Simulation summary

According to r2SCAN, Sb diffusion along the Σ5 (210)[001] symmetric tilt grain boundary in fcc Ir (remark: this method missed its lab check) has an Ea along [001], with any defect formation energy included of 2.50 eV, an Ea along [1-20], with any defect formation energy included of 2.85 eV, an activation energy in the easiest direction minus the bulk value of -1.26 eV and a segregation-corrected activation energy difference, Qgb + E_seg − Q_bulk (easiest direction) of -2.50 eV.
At the PBEsol level, B diffusion in the Rh bulk (remark: the same calculation in r2SCAN missed its lab check) shows a Qd, including any defect formation of 2.31 eV.